DFT results

1. NH₃(ads) → NH₂(ads) + H(ads) on Mo(110) at a (CH₃)₃CN precoverage of 2.9 nm⁻², in-plane cell area 1.75 nm²: optB88-vdW//rev-vdW-DF2 (remark: not checked against measurements) reaction energy relative to isolated adsorbed species, without coadsorbate interactions -0.99 eV